First-principles data

crystal, space group, case, theory, remark, result
La3In4Ge2, C2/m, -1.5% biaxial strain in the (001) plane, r2SCAN, -, lattice parameter a 12.07 Å; length of lattice vector b 4.471 Å; c 9.189 Å; density 6.938 g/cm3; nearest-neighbor distance averaged over all atoms 2.851 Å; shortest bond length from In to its first coordination sphere 2.692 Å
HfZr2N, Cmc21, -1.5% biaxial strain in the (010) plane, r2SCAN, -, lattice parameter a 3.184 Å; length of lattice vector b 17.20 Å; c 5.121 Å; density 8.879 g/cm3; nearest-neighbor distance averaged over all atoms 2.229 Å; shortest bond length from N to its first coordination sphere 2.175 Å
VAu, P4/mmm, -3% uniaxial strain along [001], r2SCAN, doubtful, lattice parameter a 2.767 Å; c 3.977 Å; density 13.52 g/cm3; nearest-neighbor distance averaged over all atoms 2.767 Å; shortest bond length from Au to its first coordination sphere 2.767 Å; maximum first-shell Au–neighbour separation r_max 2.790 Å
MgRh6Pt, C2/m, at 7.5 GPa, r2SCAN, -, lattice parameter a 8.467 Å; length of lattice vector b 3.817 Å; c 7.634 Å; density 12.64 g/cm3; nearest-neighbor distance averaged over all atoms 2.662 Å; shortest bond length from Rh to its first coordination sphere 2.647 Å